Simulation summary

| crystal | space group | system | method | remark | result |
|---|---|---|---|---|---|
| wurtzite AlN | P63mc | Ge on Al's site next to Si on Al's site | HSE06 | - | transition level ε(+2/0) measured from the VBM 4.08 eV; transition level ε(+2/0) measured down from the CBM 1.52 eV; transition level ε(0/-2) measured from the VBM 5.37 eV; transition level ε(0/-2) measured down from the CBM 0.23 eV |
| chalcopyrite Ga0.5Al0.5P | - | Co substitutional on Ga | HSE06 | - | transition level ε(0/-1) measured from the VBM 0.37 eV; transition level ε(0/-1) measured down from the CBM 1.92 eV |
| Bi2Se2S | R3m | native S interstitial | r2SCAN+rVV10 with HSE06 band edges | - | transition level ε(+4/+3) measured from the VBM 0.23 eV; transition level ε(+4/+3) measured down from the CBM 0.88 eV |
| sodalite-type tetracalcium trialuminate | - | Cl substitutional on O, site 2a: 0 0 0 | HSE06 | further charges may be stable | transition level ε(+1/-1) measured from the VBM 5.37 eV; transition level ε(+1/-1) measured down from the CBM 0.19 eV |
| 4H-silicon carbide | - | O substitutional on C neighboring a Ga substitutional on Si | r2SCAN | - | transition level ε(+1/0) measured from the VBM 2.32 eV; transition level ε(0/-1) measured from the VBM 2.51 eV |
| calcium selenogallate (CaGa2Se4) | I422 | antisite Ga on the Ca sublattice | DD-RSH-CAM | further charges may be stable | transition level ε(+1/-1) measured from the VBM 1.25 eV; transition level ε(+1/-1) measured down from the CBM 1.87 eV |
| titanium tin oxide (TiSn9O20) | C2/m | Sn vacancy, crystallographic site 4i, (x, y, z) = (0.4, 0, 0.9) | HSE06 | - | transition level ε(-3/-4) measured from the VBM 2.09 eV; transition level ε(-3/-4) measured down from the CBM 1.18 eV |
| magnesium mercury cadmium telluride (MgHg2CdTe4) | I-42m | Li substitutional on Mg | DD-RSH-CAM | further charges may be stable | transition level ε(+1/-1) measured from the VBM 0.19 eV; transition level ε(+1/-1) measured down from the CBM 1.23 eV |